DFT results

[DFT-r2SCAN] a Si dangling bond (backed by two O and one Si) near the interface of SiO2 on Si(111), 1.4 Å into the amorphous SiO2 from interface 1, total charge 0, reaction: Si• + HF → Si-F + H (remark: one path at one site in one model; the released atom ends up bonded, not free; not checked against measurements): energy barrier from the initial state to the transition state = 0.11 eV
[HISS] near-interface O vacancy in Al2O3/Si(001), 2.8 Å into the amorphous Al2O3 from interface 1, the upper (001) face of Si against Al2O3, total charge 0, reaction: the O vacancy + H2 → 2 H on its cations (remark: one path at one site in one model; not checked against measurements): energy barrier from the initial state to the transition state = 0.82 eV, reverse energy barrier = 2.09 eV, total-energy change from initial to final state = -1.27 eV
[DFT-HSE06] threefold-coordinated Ga atom with one dangling bond and three As neighbours, near the interface between Al2O3 and In0.5Ga0.5As(110), 1.2 Å into the In0.5Ga0.5As from interface 1, the upper (110) face of In0.5Ga0.5As against Al2O3, total charge -1, reaction: Ga-H + H in a bond of the channel → bare Ga + H2 (remark: one path at one site in one model; the bonds that change differ from those named; not checked against measurements): energy barrier from the initial state to the transition state = 0.91 eV
[RPBE] Ga dangling bond back-bonded to three N atoms near the interface of SiO2 on the polar faces of GaN, 0.7 Å into the GaN from interface 1, the Ga face, (0001), of GaN against SiO2, total charge 0, reaction: among the atoms of Ga-H + HCl, a step that breaks Ga-H and O-H and forms Ga-Cl and H-H (remark: one path at one site in one model; a more direct path may be much lower; not checked against measurements): energy barrier from the initial state to the transition state = 0.42 eV, reverse energy barrier = 0.50 eV
[HISS] threefold-coordinated Si atom (two Si neighbors, one O neighbor, one dangling bond) near the substrate interface in Si(001)/SiO2/HfO2 model 2, 0.5 Å into the Si from interface 1, the upper (001) face of Si against SiO2, total charge 0, reaction: Si• + HCl → Si-Cl + H (remark: one path at one site in one model; not checked against measurements): energy barrier from the initial state to the transition state = 0.69 eV, reverse energy barrier = 0.65 eV, total-energy change from initial to final state = 0.04 eV
[RPBE] C dangling bond back-bonded to three Si atoms near the interface of SiO2 on the polar faces of 4H-SiC (model 2), 0.8 Å into the 4H-SiC from interface 2, the C face, (000-1), of 4H-SiC against SiO2, total charge 0, reaction: C• + H2 → C-H + H (remark: one path at one site in one model; the start is hardly a minimum; no saddle lies above both ends; the same calculation in HSE06 missed its lab check): energy barrier from the initial state to the transition state = 0.00 eV
[HISS] an O vacancy near the interface of monoclinic HfO2(001) on amorphous SiO2, 0.6 Å into the amorphous SiO2 from interface 2, total charge +1, reaction: H in the O vacancy → the vacancy + H on a nearby anion (remark: one path at one site in one model; not checked against measurements): energy barrier from the initial state to the transition state = 2.81 eV
[DFT-r2SCAN] near-interface O vacancy in Si4O5N2/Si(001), 1.9 Å into the amorphous Si4O5N2 from interface 1, total charge 0, reaction: Si-Si + HF → Si-F + H-Si (remark: one path at one site in one model; not checked against measurements): energy barrier from the initial state to the transition state = 0.61 eV, reverse energy barrier = 2.21 eV, total-energy change from initial to final state = -1.60 eV